Simulation summary

- Pd<sub>5</sub>Pt<sub>3</sub>Ge<sub>4</sub>Si<sub>4</sub> (Pm, monoclinic): r2SCAN calculated band gap 0.0 eV
- zircon thorium germanate: r²SCAN+D3(BJ) energy of formation -3.0 eV/atom